Calculated properties

Compound & Symmetry & Case & lab value & Method & Result \\
\hline
sphalerite SeZn & - & (001) in-plane biaxial strain of -4.5% & SeZn (F-43m): band gap 2.7 eV (p-type) & GW (G₀W₀@PBEsol) & theoretical energy band gap 2.1 eV \\
cubic GeHfO₃ & Pm-3m, cubic & - & - & B3LYP & theoretical energy band gap 2.9 eV \\
Pt2IrNiSi4 & Pm & - & - & PBE & density of states N(E) averaged over approximately E_F ± 0.2 eV 0.254 states/eV per atom \\
orthorhombic AgAlSSe & I2₁2₁2₁, orthorhombic & -3% biaxial (001) strain at constant perpendicular cell length & - & PBE & E_strained − E_unstrained 17.98 meV per atom; avg. in-plane stress (+ = tension) -4.356 GPa \\